Simulation summary

- WMo2Nb (space group Ama2): vdW-DF3-opt1 (remark: doubtful: it includes the strain energy of another functional's geometry) energy of mixing from Nb3W and Mo3W in the Pm-3n structure -26.00 meV/atom